| Formula | Symmetry | Case | Method | Remark | E<sub>f</sub> [eV] | measured |
|---|---|---|---|---|---|---|
| hafnium niobium aluminum carbide HfNb<sub>3</sub>Al<sub>2</sub>C<sub>2</sub> | P3m1, no. 156 | neutral aluminum-site vacancy (VAl) (next to 6 Al and 6 Nb), relative to the pure elements, supercell of 32 atoms | r2SCAN meta-GGA | - | 3.13 | - |
| Mo1 Nb1 S2 Se2 | P3m1, no. 156 | neutral niobium antisite on the molybdenum site (NbMo), relative to the pure elements, supercell of 24 atoms | r²SCAN+D3(BJ)-ATM | - | -0.81 | - |
| lithium silver oxide LiAg<sub>3</sub>O<sub>2</sub> | Ibam, no. 72 | neutral lithium antisite on the silver site (LiAg) (8-fold site), relative to the pure elements, supercell of 24 atoms | PBEsol+D3 | doubtful: it includes the strain energy of another functional's geometry | -2.06 | - |
| cubic GaAs | - | neutral copper in an interstitial position (Cu<sub>i</sub>), 32-site supercell, μ_Ga at the Ga-rich limit | GGA-PBEsol | doubtful | 1.92 | - |
| ordered ScGa<sub>0.5</sub>Al<sub>0.5</sub>O<sub>3</sub> | R3, no. 146 | neutral scandium-site vacancy (VSc) (site 2 of 2), relative to the pure elements, supercell of 40 atoms | r2SCAN meta-GGA | - | 13.35 | - |
| Ge2 N4 Si1 | Cc, no. 9 | neutral nitrogen-site vacancy (VN) (site 2 of 4), relative to the pure elements, supercell of 28 atoms | MACE-MPA-0 (machine-learned potential) | - | 2.44 | - |
| C1 Ge5 | I-4m2, no. 119 | neutral hydrogen in an interstitial position (H<sub>i</sub>), 30-site supercell, μ_Ge at the Ge-rich limit | SevenNet-l3i5 (machine-learned potential) | - | -0.26 | - |
| PdAu intermetallic | R-3m, no. 166 | neutral oxygen in an interstitial position (O<sub>i</sub>), 32-site supercell, μ_Pd at the Pd-rich limit | GGA-PBE | doubtful | 1.26 | - |
| BaPtZnGa | R3m | neutral Ga-on-Pt antisite, 32-atom cell, from the pure elements | r2SCAN meta-GGA | doubtful: it includes the strain energy of another functional's geometry | 1.67 | - |
| molybdenum niobium sulfide MoNbS<sub>4</sub> | P-6m2, no. 187 | neutral native molybdenum interstitial (Mo<sub>i</sub>), relative to the pure elements, supercell of 24 atoms | DFT-LDA | doubtful: it includes the strain energy of another functional's geometry | -0.67 | - |
| PdAs2 | I4/mmm | neutral As interstitial, 27-atom cell, As-rich | TPSS | doubtful: it includes the strain energy of another functional's geometry | 2.40 | - |
| cobalt nickel germanide CoNiGe<sub>2</sub> | Pmn2<sub>1</sub>, no. 31 | neutral nickel antisite on the cobalt site (NiCo), relative to the pure elements, supercell of 32 atoms | PET-OMat-S (machine-learned potential) | - | -0.19 | - |
| In3As2Sb | P3m1 | neutral As-on-Sb antisite, 24-atom cell, from the pure elements | GGA-PBE | doubtful: it includes the strain energy of another functional's geometry | -0.59 | - |
| ordered AlP<sub>0.5</sub>As<sub>0.5</sub> | R3m, no. 160 | neutral aluminum antisite on the phosphorus site (AlP), biaxial ε<sub>∥</sub> = +1% in (0001) ({111} in cubic indices), 64 atoms/cell, μ<sub>i</sub> from the pure elements | PBE+D3(BJ) | doubtful: it includes the strain energy of another functional's geometry | 4.08 | - |
| ordered Sc<sub>0.5</sub>In<sub>0.5</sub>N | Pmmn, no. 59 | neutral nitrogen-site vacancy (VN) (next to 4 In and 2 Sc), relative to the pure elements, supercell of 32 atoms | PET-OMat-S (machine-learned potential) | - | 1.95 | - |
| Ti<sub>4</sub>Nb<sub>3</sub>Al<sub>9</sub> intermetallic | P4/mmm, no. 123 | neutral niobium-site vacancy (VNb) (site 2 of 2), relative to the pure elements, supercell of 32 atoms | GGA-PBEsol | - | 1.86 | - |
| Li<sub>2</sub>ZrRh<sub>4</sub>Bi intermetallic | R-3m, no. 166 | neutral lithium antisite on the rhodium site (LiRh) (14-fold site), relative to the pure elements, supercell of 32 atoms | GGA-PBEsol | doubtful: it includes the strain energy of another functional's geometry | 0.20 | - |
| S1 Se1 Zr1 | Imma, no. 74 | neutral sulfur-site vacancy (VS), relative to the pure elements, supercell of 24 atoms | MACE-MPA-0+D3(BJ) (machine-learned potential) | - | 2.68 | - |
| ordered In<sub>0.25</sub>Ga<sub>0.25</sub>Al<sub>0.5</sub>Sb | P3m1, no. 156 | neutral indium-site vacancy (VIn), relative to the pure elements, supercell of 32 atoms | GGA-PBE | doubtful | 1.75 | - |
| fcc Cu | - | neutral lattice vacancy (VCu), relative to the pure elements, supercell of 27 atoms | GFN1-xTB (tight binding) | - | 0.28 | Cu (Fm-3m): vacancy formation energy = 1.3 eV (monovacancy formation enthalpy, quenching) |
| rubidium potassium tin oxide RbKSn<sub>2</sub>O<sub>3</sub> | R-3m, no. 166 | neutral rubidium-site vacancy (VRb), +1% biaxial epitaxial strain on (0001) (ordered-phase indexing), 28-atom simulation cell, elemental phases as reference | LAK | doubtful: it includes the strain energy of another functional's geometry | 2.76 | - |
| C1 N1 Nb2 | R-3m, no. 166 | neutral niobium-site vacancy (VNb), relative to the pure elements, supercell of 28 atoms | DFT-LDA | - | 3.01 | - |
| ordered W<sub>0.75</sub>Mo<sub>0.25</sub>O<sub>3</sub> | P4mm, no. 99 | neutral molybdenum antisite on the tungsten site (MoW) (site 3 of 3), relative to the pure elements, supercell of 32 atoms | LAK | doubtful: it includes the strain energy of another functional's geometry | 0.85 | - |
| B5NP4 | Cm | neutral B vacancy (site 1 of 5), 30-atom cell, from the pure elements | GGA-PBEsol | - | 3.44 | - |